Computed values

| compound | system | functional | highest normal-mode frequency (harmonic) [cm^-1] |
|---|---|---|---|
| dication [Ru(NH3)6]²⁺ in water | octahedral coordination, spin singlet | B3LYP-D4/C-PCM with no outer waters | 3530 |
| Co(C5H10NO2S)(H2O)3⁺ (aq) | octahedral, quartet, ligand bound by 1 amine N, 1 carboxyl O and 1 thioether S; ligand, in any protonation state: L-methioninate | B3LYP-D4/C-PCM with no outer waters | 3833 |
| aqueous [B(H3SiO4)(OH)2] complex | trigonal planar, singlet, ligand bound by 1 O, protonated at O ×3; ligand, in any protonation state: silicate | B3LYP-D4/C-PCM with no outer waters | 3814 |
| Al(C4H5NO4)(H2O)3⁺ (aq) | octahedral, singlet, ligand bound by 1 amine N and 2 carboxyl O; ligand, in any protonation state: iminodiacetate | B3LYP-D4/C-PCM with no outer waters | 3806 |
| aqueous [MoF6(H2O)] complex | capped trigonal prismatic, singlet | B3LYP-D4/C-PCM with no outer waters | 3760 |
| dication [CrF(H2O)5]²⁺ in water | octahedral quartet, three unpaired electrons | B3LYP-D4/C-PCM with no outer waters | 3797 |
| aqueous [SnCl(OH)5]²⁻ | octahedral, singlet | B3LYP-D4/C-PCM with no outer waters | 3799 |
| aqueous-phase [Si(C3H4O3)(OH)3]− | trigonal bipyramidal, singlet, ligand bound by 1 alcohol O and 1 carboxyl O; ligand, in any protonation state: L-lactate | B3LYP-D4/C-PCM with no outer waters | 3839 |
| aqueous-phase [MnCl3(H2O)2]− | trigonal bipyramidal, sextet | B3LYP-D4/C-PCM with no outer waters | 3819 |
| aqueous [RuF(OH)2(H2O)3] complex | geometry: octahedral, multiplicity: 2 | B3LYP-D4/C-PCM with no outer waters | 3809 |
| dication [Ru(NH2OH)(OH)(H2O)4]²⁺ in water | octahedral, doublet, ligand bound by 1 amine N, protonated at O on N; ligand, in any protonation state: hydroxylamine | B3LYP-D4/C-PCM with no outer waters | 3802 |
| dication [Ga(C2H8N2)(OH)(H2O)3]²⁺ in water | octahedral, singlet, ligand bound by 2 amine N; ligand, in any protonation state: ethylenediamine | B3LYP-D4/C-PCM with no outer waters | 3816 |